Calculated properties

RPBE//r²SCAN+rVV10 predicts that the reaction GeH4(g) + H* → GeH3* + H2(g) (exchange with a surface group; the molecule's Ge atom gives one of its own H atoms to the leaving group, and takes the surface's) at a surface Si atom at a step's edge on hydrogen-passivated silicon (001) 2×1 surface having SB steps without rebonded edge atoms (4.73 nm² cell) (remark: not checked against measurements; the saddle covers only part of the step) has an activation barrier (from the adsorbed state) of 1.97 eV, a transition-state energy (relative to the separated reactants) of 2.15 eV, a reverse barrier (from the adsorbed products) of 1.91 eV and an overall barrier (largest rise from any state to a later one, desorption included) of 2.15 eV. r²SCAN+rVV10 gives the reaction SnH4(g) → SnH3* + H* (dissociative adsorption) at the two atoms of one dimer (bare Ge and bare Ge) on otherwise H-covered Si(001)-2×1 (2.36 nm² cell) (remark: this method missed its lab check on barriers) an activation barrier (from the adsorbed state) of 0.12 eV, a transition-state energy (relative to the separated reactants) of -0.39 eV and a reverse barrier of 1.81 eV.